Simulation summary

crystal  space group  functional  remark  surface energy [J/m²]
MgWN2(01-12) surface  R3m, No. 160  r2SCAN+rVV10  may be polar  3.30
Mg3ZnSb2N6(001) surface  P21, No. 4  r2SCAN+rVV10  -  1.47
IrAsSe(001) surface  Pmn21, No. 31  r2SCAN+rVV10  may be polar  1.76
TiOs3Si2(11-20) surface  P-3m1, No. 164  DFT (r2SCAN)  -  2.37
Sn2Nb2O7(11-1) surface  Pc, No. 7  DFT (r2SCAN)  -  0.49
Hf5Zr2N2(401) surface  C2/m, No. 12  DFT (r2SCAN)  -  1.63
Cu6InO8(331) surface  Fm-3m, No. 225  DFT (r2SCAN)  -  0.96
zinc tin nitride(112) surface  P-4m2, No. 115  DFT (r2SCAN)  -  1.69